Simulation summary

| Formula | Space group | System | Functional | Remark | Result |
|---|---|---|---|---|---|
| trigonal MoNbSe<sub>4</sub> | P-3m1, no. 164 | -2% uniaxial strain along [11-20] | rev-vdW-DF2 | - | electronic density of states near the Fermi level (within about 0.4 eV) 0.420 states/eV per atom; energy relative to the unstrained structure 4.091 meV atom⁻¹; σ (uniaxial, tension positive) -3.030 GPa |
| trigonal PbFe<sub>2</sub>Sr<sub>3</sub>O<sub>9</sub> | P-3m1, no. 164 | - | r²SCAN-L | - | electronic density of states near the Fermi level (within about 0.4 eV) 0.208 states/eV per atom; spin polarization around the Fermi energy -12.74 %; maximum spin magnetic moment on a single atom 3.181 μ_B |
| tetragonal Ni<sub>9</sub>CoPt<sub>2</sub> | P4/mmm, no. 123 | - | AM05+SOC | - | electronic density of states near the Fermi level (within about 0.4 eV) 1.498 states/eV per atom; maximum spin magnetic moment on a single atom 1.804 μ_B; magnitude of the largest atomic orbital magnetic moment 0.096 μ_B |
| tetragonal Cu<sub>4</sub>Ni | P4<sub>2</sub>/m, no. 84 | - | DFT-r2SCAN | - | electronic density of states near the Fermi level (within about 0.4 eV) 0.461 states/eV per atom |
| hexagonal AlB<sub>2</sub>Sb<sub>3</sub> | P6<sub>3</sub>mc, no. 186 | - | r²SCAN+D4 | - | electronic density of states near the Fermi level (within about 0.4 eV) 0.130 states/eV per atom |
| orthorhombic Mo<sub>2</sub>TiWS<sub>8</sub> | Imm2, no. 44 | +2.4% uniaxial strain along [001] | rev-vdW-DF2 | - | electronic density of states near the Fermi level (within about 0.4 eV) 0.301 states/eV per atom; energy relative to the unstrained structure 5.678 meV atom⁻¹; σ (uniaxial, tension positive) 4.362 GPa |
| hexagonal MoCrP<sub>2</sub> | P-6m2, no. 187 | P-6m2 order with 12% unlike pairs | r²SCAN+rVV10 | - | electronic density of states near the Fermi level (within about 0.4 eV) 0.494 states/eV per atom |
| tetragonal Ru<sub>3</sub>CoSc<sub>4</sub>C<sub>8</sub> | I-42m, no. 121 | at 3 GPa | DFT-HSE06 | - | electronic density of states near the Fermi level (within about 0.4 eV) 0.326 states/eV per atom |
| tetragonal Ga<sub>2</sub>ZnRh<sub>4</sub>Mg | P4/mmm, no. 123 | P4/mmm order with 100% unlike pairs | SOGGA | - | electronic density of states near the Fermi level (within about 0.4 eV) 0.319 states/eV per atom |
| SmPdGe | Cmcm | on the lattice of SmAuGe | DFT-PBEsol | - | electronic density of states near the Fermi level (within about 0.4 eV) 2.889 states/eV per atom; maximum spin magnetic moment on a single atom 5.553 μ_B |
| monoclinic Co<sub>2</sub>Ti<sub>5</sub> | C2/c, no. 15 | -2% uniaxial strain along [010] | HSE12s | doubtful: the average over energy may be far from the value at the Fermi level itself, and can even change the other way | electronic density of states near the Fermi level (within about 0.4 eV) 0.496 states/eV per atom |
| trigonal Sn<sub>3</sub>Ta<sub>2</sub>S<sub>6</sub>Se<sub>4</sub> | P3m1, no. 156 | at 1.5 GPa | OFR2 | - | electronic density of states near the Fermi level (within about 0.4 eV) 0.268 states/eV per atom |
| tetragonal Pt<sub>4</sub>Mg<sub>2</sub>SrSi<sub>4</sub> | I-42m, no. 121 | at 5 GPa | DFT-PBEsol | - | electronic density of states near the Fermi level (within about 0.4 eV) 0.280 states/eV per atom |
| Pd4CdO8 | R-3m | - | DFT-r2SCAN | - | electronic density of states near the Fermi level (within about 0.4 eV) 0.623 states/eV per atom |
| CrInTe4 | P2/m | -4.5% uniaxial strain along [010], other dimensions held | DFT-HSE06 | - | electronic density of states near the Fermi level (within about 0.4 eV) 0.183 states/eV per atom; maximum spin magnetic moment on a single atom 3.309 μ_B; σ (uniaxial, tension positive) -3.881 GPa |
| tetragonal InCuPtHf | P4/nmm, no. 129 | - | DFT-PBEsol | - | electronic density of states near the Fermi level (within about 0.4 eV) 0.321 states/eV per atom; ΔE relative to the F-43m configuration 60.89 meV atom⁻¹ |